We ran optB88-vdW//rev-vdW-DF2 on an adlayer of NH$_{3}$ on the Si termination of CoSi$_{2}$(111) (1.12 nm² cell) (remark: not checked against measurements) and found that its E$_{ads}$ per adsorbate at 0.9 nm⁻² (average, negative = bound) is -0.84 eV and its E$_{ads}$ per adsorbate at 3.6 nm⁻² (average, negative = bound) is -0.49 eV.

We ran scalar-relativistic LDA on an isolated system of one neutral chlorine atom and one neutral antimony atom (lowest electronic state found, relative to the separate atoms) (remark: not checked against measurements) and found that its potential energy of interaction with the atoms 2 Å apart is -2.811 eV and its potential energy of interaction with the atoms 2.2 Å apart is -3.907 eV.